[DFT (LDA)] V3NbFe2 (space group P4/mmm): total magnetic moment per atom = 0.17 μB/atom
[DFT-PBEsol] Al3Ga (space group Pm-3m): incompressibility = 75 GPa